Simulation summary

GGA-PBEsol predicts that TaW2B [Cmcm] has a volume per atom of 13.4 Å³/atom. r²SCAN gives Cs2RbAg [P21/m] a volume per atom of 73.3 Å³/atom. r²SCAN predicts that Rb2GeH2 [P-1] has a volume per atom of 36.5 Å³/atom. B3LYP predicts that Bi2BeO4 [Fddd] has a volume per atom of 14.1 Å³/atom. r²SCAN gives BSb3N [P2] a volume per atom of 24.2 Å³/atom. HSE06+D3 predicts that YIrSe2S [Pnma] has a volume per atom of 18.9 Å³/atom. HSE gives Gd7ScW12O48 [R3] a volume per atom of 22.8 Å³/atom. r²SCAN gives Ca2PO3N [P212121] (without spin polarization) a volume per atom of 12.3 Å³/atom.